Simulation summary

BEEF-vdW predicts that the (110) surface of VPt (P4/mmm) (5.7 Å film) has an electron work function of 4.9 eV.

PBEsol+SOC gives the CoIr (11-20) surface (P-6m2) (film thickness 5.3 Å) an electron work function of 5.0 eV.

r2SCAN predicts that an ultrathin sheet of Bi3Te4 has an electron work function of 4.4 eV.

HSE06 gives the Pb2Pd (100) surface (I4/mcm) (film thickness 13.8 Å) an electron work function of 3.8 eV.

vdW-DF3-opt2 predicts that the Ag2Au2Sr (100) surface (I4/mmm) (film thickness 4.1 Å) has an electron work function of 4.0 eV.

BLYP predicts that a (110) film of LaZrPd2 (about 7 Å thick (on the ordered crystal's own axes), with Sc for the outermost La) has an electron work function of 2.8 eV.

r2SCAN predicts that the Ru3Ti5 (110) surface (P4/mmm) (film thickness 6.5 Å) has an electron work function of 4.4 eV.

r2SCAN predicts that the Sn5Mg2 (100) surface (P4/mbm) (film thickness 5.2 Å) has an electron work function of 4.2 eV.

HSE06 predicts that the Ga2PtHf2 (100) surface (C2/m) (film thickness 9.0 Å) has an electron work function of 4.2 eV.

r2SCAN gives a (110)-cut slab of Ru2MnTa3 (ca. 9 Å thick, outermost manganese exchanged for titanium) an electron work function of 4.5 eV.

HSE12s gives the (110) surface of RhAuCuZn (F-43m) (10.6 Å film) an electron work function of 4.6 eV.

PBEsol predicts that the Co2La4Mg3 (110) surface (P2/m) (film thickness 13.2 Å) has an electron work function of 2.9 eV.

LDA gives the AgMgF4 (001) surface (P21/c) (film thickness 5.4 Å) an electron work function of 7.2 eV.

r2SCAN predicts that the CsCl-type CdLu (110) surface (film thickness 15.3 Å) has an electron work function of 3.9 eV.

vdW-DF2 gives the (100) surface of HfNi2Si2 (P4/nmm) (7.4 Å film) an electron work function of 4.7 eV.

mBEEF gives the AlAg6 (001) surface (C2/m) (film thickness 6.3 Å) an electron work function of 4.1 eV.